Computed values

* Na2SiMoN4 in I-4, +1.5% biaxial strain in the (001) plane: PBEsol+DMFT long-time d-shell moment in the paramagnet (maximum over sites) 0.028 μB, largest equal-time local magnetic moment of any d shell 1.653 μB